First-principles data

Calculations on the reaction O-[C3H9Si]* + MoO2Cl2 → O-MoOCl2(O[C3H9Si])* at a full inhibitor layer of (dimethylamino)trimethylsilane (bound by SiMe3(NMe2) + H* → SiC3H9* + C2H7N; 2.7 per nm²) on amorphous MoO3 with 4.1 OH/nm² (model of the native oxide on Mo) (1.46 nm² supercell) with ωB97M-V//r2SCAN+rVV10 (remark: not checked against measurements; one patch of a glass that a learned potential made) yield a ΔE_rxn (separated reactants → adsorbed products) of -0.29 eV.
With DFT-r2SCAN, we obtain for Ir in an interstitial position (Ir_i) in wurtzite GaN (P63mc) (energetically preferred configuration in each charge state) (remark: not checked against measurements) an Ω_rel for q = +1 with E_F at the valence-band maximum of 22.7 Å³, a V_rel (q = +1, E_F = CBM) of 28.4 Å³, a linear strain dependence of the formation energy under in-plane biaxial tension on (001), defect charge +1, Fermi level pinned at the valence band edge of -381 meV/%, a dE_f/dε for uniaxial stress ∥ [100] (ε > 0 in tension, q = +1, E_F = E_VBM, min. over orientations) of -130 meV/% and a maximum strain derivative of the defect formation energy over orientations, uniaxial tension along [100], charge state +1, Fermi level at the VBM of -127 meV/%.
Calculations on the etch step (*Si)(*SiH)SiF2 → the surface without it + SiF2(g) (SiF2 leaving; once the site has reacted with 1 HF) on Si(110), with one H on each top Si atom (1.25 nm² cell) with transition-state theory on RPBE//r2SCAN+rVV10 (remark: r2SCAN+rVV10 missed its lab check on barriers) yield a log₁₀[k(25 °C)/s⁻¹] for the barrier-crossing step of -18.0, a log₁₀[k(250 °C)/s⁻¹] for the barrier-crossing step of -4.3 and a log₁₀[k(600 °C)/s⁻¹] for the barrier-crossing step of 3.0.
With r2SCAN+rVV10, we obtain for lone indium atom on a free-standing one-layer 1T-ZrS2 membrane with one missing S atom in the top face (adsorbed from above) (remark: this method missed its lab check) a height relative to the layer mid-plane (negative below) of 2.75 Å.
Calculations on Fe replacing Si (Fe_Si) in alpha-quartz SiO2 (P3221) (charge -2, spin 2, about C2 symmetry, nucleus: O with 2 Si at 1.61 to 1.65 Å, 4.35 Å from the atom with the most spin, mean of 2 alike) with DFT-HSE06 yield a smallest-magnitude principal value of the ¹⁷O hyperfine tensor of -0.19 MHz, an oxygen-17 hyperfine interaction tensor eigenvalue with the middle absolute value of -0.24 MHz, a largest-magnitude principal value of the ¹⁷O hyperfine tensor of -0.76 MHz and a core-polarisation term of the isotropic ¹⁷O HFCC of 0.06 MHz.
With LAK on r2SCAN geometries, we obtain for an In atom (bonded to 4 O at 2.03 to 2.18 Å) in amorphous In-Zn oxide (In:Zn = 2:1) (defect-free, quenched sample 1) (remark: such values missed their lab check, which had only other elements; a learned potential made the glass) a C_Q (e²qQ/h) of ¹¹⁵In of -281 MHz.
Calculations on the band of the antisymmetric N-H stretch of weakly hydrogen-bonded NH2 bonded to Si (mixed with the symmetric N-H stretch of hydrogen-bonded NH2 bonded to Si; one mode per cell) on a-Si3N4 surface (4.3 NH2 nm⁻², 4.3 NH nm⁻²) (cell area 1.2 nm²) with DFT-PBEsol (remark: not checked against measurements; one small patch, and a learned potential made the glass) yield a surface-normal component of the infrared intensity per cell of 0.1 km/mol.
Calculations on the gas-phase dissociation VCl3(NMe2)⁻ → VCl2(NMe2)⁻ + Cl with ωB97M-V//ωB97X-D3(BJ) (remark: not checked against measurements) yield an energy change on dissociation at 0 K of 4.40 eV.
With PBE0-D3(BJ), we obtain for the gas-phase reaction CuCl(PMe3) → CuCl + PMe3 (remark: this method missed its lab check) a bond dissociation enthalpy, ΔH_298 of 222.8 kJ/mol and a ΔrS(298 K, 1 bar) of 149 J/(mol K).
Calculations on interstitial H near the interface of Si4O5N2 on Si(001) (0.9 Å into the Si from interface 2, bonded to 1 N at charge +1, bonded to 1 Si at charge -1) with DFT-r2SCAN (remark: one site in one model; a metastable level in HSE06; its depth differs with its charge; the same calculation in HSE06 missed its lab check) yield a Fermi energy relative to the Si VBM at which charge states 0 and -1 are equally stable of 0.51 eV.
Calculations on a free-standing (001) slab of polar orthorhombic (Pca21) ZrO2 with 6 cation layers (1 Si_Zr per 1×2 surface cell (53 Å²) in cation layer 1 from the P− surface, 2 × (OH⁻ on P+, H⁺ on P−) adsorbed per cell, polar axis ∥ [001]) with PBEsol on r2SCAN+rVV10 geometries (remark: not checked against measurements) yield a solution energy with α-cristobalite consumed and monoclinic ZrO2 released of -0.771 eV per Si.
With ωB97X-D3(BJ), we obtain for gaseous SbCl3(OH2)⁺ (doublet, cation of: aquatrichloroantimony) a distance from the Sb centre to the nearest ligand Cl atom of 2.253 Å, a longest center-to-ligand Sb–Cl distance of 2.288 Å, a distance between the antimony and oxygen atoms of 2.404 Å, a smallest Cl–Sb–Cl valence angle of 104 degrees, a max. bond angle Cl-Sb-Cl of 107 degrees and a θ_min(Cl–Sb–O) of 87 degrees.
With rev-vdW-DF2 on r2SCAN+rVV10 geometries, we obtain for a lone iridium (Ir) atom on free-standing monolayer hexagonal BN with a single B vacancy whose 3 surrounding atoms are O-substituted (remark: the same calculation in r2SCAN+rVV10 missed its lab check) an E_sheet + E_free atom − E_sheet+atom at the most stable site of 1.79 eV, a transition-state energy for penetration relative to the free atom of 0.03 eV, a lowest-energy-site energy with respect to an adatom on the pristine monolayer of -0.80 eV and a transition-state energy for passing through the sheet, relative to an adatom on the pristine sheet of 1.02 eV.
With r2SCAN ΔSCF on r2SCAN+rVV10 geometries, we obtain for a C atom (bonded to N and 3 C; C-N 1.47 Å, C-C 1.53 Å) of gaseous N,N'-di-tert-butylacetamidine (HtBu-amd) (isolated molecule) a C 1s core ionization energy (vacuum-level reference, calibrated using one measured peak) of 291.44 eV, a carbon 1s core-electron binding energy shift (ΔCEBE) from C bonded to 4 H in gaseous CH4 of 0.60 eV, a C 1s initial-state shift vs. C bound to 4 H in CH4(g) of 1.80 eV and a final-state effect on the C 1s core-electron binding energy shift from C bonded to 4 H in gaseous CH4 of -1.20 eV.
With DFT (LDA), we obtain for polar orthorhombic (Pca21) ZrO2 with Be on 3.12% of the cation sites and compensating vacancies on 1.56% of the O sites ((001) film at -2% biaxial strain, one quasi-random Zr31BeO63 cell, single domain, axis 1 the long one and 3 along the polarization as counted from fluorite) (remark: not checked against measurements) a second-order elastic constant C11 of 422 GPa, a second-order elastic constant C22 of 386 GPa, a second-order elastic constant C33 of 400 GPa, a second-order elastic constant C23 of 146 GPa, a second-order elastic constant C13 of 147 GPa and a second-order elastic constant C12 of 197 GPa.
Calculations on one CO molecule in carbon-doped oxide (SiCOH) with one CH3 per Si (amorphous Si22C22O33H66 model) (TS geometry at one supercell's bottleneck, centred 1.76 Å from the nearest atom of the empty host, with a closest O–H contact of 2.34 Å) with r2SCAN+rVV10 (remark: the glass is a bond-switching model) yield an ω_harm of the guest (highest mode, fixed host) of 2150 cm^-1, a harmonic vibrational frequency of the guest's 2nd highest mode with the glass atoms frozen of 200 cm^-1, a harmonic wavenumber ν̃ of the 3rd highest guest mode in a rigid glass matrix of 180 cm^-1, a 4th highest harmonic frequency from the guest-only partial Hessian of 130 cm^-1 and a 5th highest harmonic frequency from the guest-only partial Hessian of 110 cm^-1.
With DFT-r2SCAN, we obtain for migration of the P interstitial in orthorhombic NiSi (Pnma) (at rest P takes a site of Ni and pushes that atom out, at the highest saddle for diffusion within the (001) plane, P next to 4 Ni and 2 Si, host Ni displaced off the lattice sites) (remark: rough, from a coarse k-mesh) a defect relaxation volume of 20.6 Å³.
With RPBE//r2SCAN+rVV10, we obtain for the reaction O-H* + TaCl5 → O-TaCl4* + HCl (first ligand exchange) on amorphous Ta2O5 with 4.7 OH/nm² (1.27 nm² surface cell) (remark: r2SCAN+rVV10 missed its lab check on barriers; one patch of a glass that a learned potential made; other bonds change too) an activation energy with respect to the adsorbed reactant of 0.41 eV, a relative energy of the transition state (zero = separated reactants) of -0.77 eV, a reverse activation barrier with an intermediate as starting state of -0.05 eV and a max(E_j − E_i) over all states i and later states j of the reaction path, including the desorbed state of 0.41 eV.
With transition-state theory on rev-vdW-DF2//r2SCAN+rVV10, we obtain for Mo(C6H6)2 adsorbed on a full inhibitor layer of bis(dimethylamino)dimethylsilane (bound by SiMe2(NMe2)2 → SiC4H12N* + C2H6N*; 1.1 per nm²) on pristine TiN(100) (1.78 nm² supercell) (remark: not checked against measurements; a structure isn't fully relaxed; its electronic state is in doubt; with estimated vibrations) a k_B T² d ln k_des/dT for molecular desorption at 250 °C of 0.48 eV, a log10 of the molecular desorption rate constant in s⁻¹ at 150 °C of 10.6, a log10 of the molecular desorption rate constant in s⁻¹ at 250 °C of 11.8 and a log10 of the molecular desorption rate constant in s⁻¹ at 350 °C of 12.5.
With ωB97M-V//ωB97X-D3(BJ), we obtain for the product complex of the gas-phase reaction Si(CH3)2(N(CH3)2)2 + Si(NH2)4 → Si(CH3)2(NH2)(N(CH3)2) + Si(NH2)3(N(CH3)2) (singlet; second reactant: a molecular model of an amino group; surface modeled: silicon nitride) (remark: not checked against measurements) a ΔH_298 with respect to the isolated reactants of -29.0 kJ/mol.
With RPBE//rev-vdW-DF2, we obtain for the reaction Al(C2H5)(dmap)* → Al(dmap)* + C2H5* on Al/Ni-terminated NiAl(110) (dmap: 1-dimethylamino-2-propoxide) (remark: this method puts whole depositions too far uphill) an energy of reaction with all species adsorbed separately of 0.53 eV.
With RPBE//rev-vdW-DF2, we obtain for the reaction Ta(NH3)Cl4* → Ta(NH2)Cl4* + H* on N-terminated ε-TaN(10-11) a forward activation barrier from the adsorbed reactant of 1.26 eV.
With RPBE-D3//r2SCAN+rVV10, we obtain for InBr3 adsorbate on a hydroxylated α-Al2O3(0001) surface with a bridging OH coverage of 15.3 per nm² (coverage 0.73 × 10¹⁴ cm⁻², molecular state) (remark: not checked against measurements; counts from the monomer, though the vapour can be largely dimers) an adsorption energy E_ads (negative = exothermic) of -2.01 eV.
With DFT-HSE06, we obtain for Si on Al's site next to a vacancy of Al in wurtzite AlN (P63mc) (in its lowest form at each charge) (remark: not checked against measurements) a shift of the defect formation energy on -1.5% hydrostatic volume change, q = -1, Fermi level pinned at the valence band maximum of 13 meV, a shift of the defect formation energy on +1.5% hydrostatic volume change, q = -1, Fermi level pinned at the valence band maximum of -27 meV, a ΔE_form (-2% biaxial strain, (001) plane, q = -1, E_F at VBM) of 192 meV, a ΔE_form (+2% biaxial strain, (001) plane, q = -1, E_F at VBM) of -343 meV, a formation enthalpy change of the defect in charge state -1 with uniaxial loading along [100] to -1% strain, preferred orientation, Fermi energy at the valence-band edge of 19 meV and a formation enthalpy change of the defect in charge state -1 with uniaxial loading along [100] to +1% strain, preferred orientation, Fermi energy at the valence-band edge of -77 meV.
With LAK on r2SCAN geometries, we obtain for a Ga atom (bonded to 4 O at 1.80 to 1.85 Å) (the lower in coupling of 2 such) in amorphous InGaZnO4 (defect-free quenched configuration #5) (remark: such values missed their lab check; a learned potential made the glass) a ⁷¹Ga NMR quadrupolar coupling parameter C_Q of 11.6 MHz.
Calculations on the removal of one surface atom as NiCl2(g) on Cl/Ni(111) with 6.4 Cl atoms nm⁻² adsorbed on the originally clean surface (0.62 nm² surface cell) with r2SCAN+rVV10 (remark: not checked against measurements; an upper bound) yield a lowest removal energy found among the sites, with any ligands supplied by the surface of 5.50 eV.
With ωB97M-V//ωB97X-D3(BJ), we obtain for gaseous HfF2⁻ (anion of: hafnium difluoride) a multiplicity of the most stable spin state of 2.
Calculations on an isolated Cu adatom on Ta(110) under 1.5% biaxial tensile strain with DFT-PBEsol (remark: the same calculation in r2SCAN+rVV10 missed its lab check on metal adatoms) yield an adatom binding energy relative to the free atom (negative = bound) of -4.031 eV.
Calculations on an O atom (bonded to 2 In and 2 Zn; 3.70 Å from the defect) at interstitial H (charge +1; as a hydroxyl; nearest metals In at 2.4 Å, Zn at 2.5 Å, In at 2.6 Å, Zn at 2.9 Å and In at 3.2 Å) in amorphous In-Zn oxide (In:Zn = 5:1) with HSE06 on r2SCAN geometries (remark: such values missed their lab check; a learned potential made the glass) yield a ¹⁷O C_Q of 3.26 MHz.
With CCSD(T)//ωB97X-D3(BJ), we obtain for the gas-phase dissociative ionization e⁻ + ReOCl2 → ReOCl + Cl⁺ + 2 e⁻ (remark: not checked against measurements; some of this molecule's thresholds have a large triples correction) an E_th (thermochemical, 0 K) of 17.16 eV.
Calculations on oxygen vacancy in amorphous indium–gallium–zinc oxide (In:Ga:Zn atomic ratio 1:3:6) (number of atoms: 154, sample index: 4, Fermi level: CBM, reference: ½O2) with DFT-r2SCAN (remark: a learned potential made the glass; not checked against measurements; corrected for the glass's own relaxation) yield an E_form,min + E_mig (long-range), charge +2 of 3.53 eV.
Calculations on the TaO(OH)2-OTaO(OH)2 + 2 HF reaction (aqueous, Ta-O cleavage, Ta2O5 cluster model) (3 more waters included explicitly, 1 mol dm⁻³ etchant with its components already associated, metal first takes up the new ligand) with PBE0-D3(BJ)/SMD//B3LYP-D4 (remark: this method missed its lab check; includes the metal's uptake of water; the metal may hold too few waters; forms with a further bridge, which can be much lower, were left out) yield a reactant-complex free energy at 25 °C, referenced to the free reactants of -63.1 kJ/mol, a first transition-state free energy with respect to infinitely separated reactants (tantalum–fluorine bond formation and hydrogen transfer, 25 °C) of -43.5 kJ/mol, a ΔG of the first intermediate (bond unbroken, new non-aqua ligand on the metal) vs. separated reactants at 25 °C of -106.0 kJ/mol, a Gibbs energy of the Ta–F bond-forming transition state (TS2) at 25 °C measured from the reactants at infinite separation of -63.1 kJ/mol, a relative free energy of the bond-intact second intermediate bearing a new non-aqua ligand on the metal (25 °C, sum of isolated reactants set to zero) of -72.6 kJ/mol and a Gibbs free energy at 25 °C of the 3rd intermediate (bond uncleaved, newly coordinated non-aqua ligand on the metal) minus that of the isolated reactants of -141.0 kJ/mol.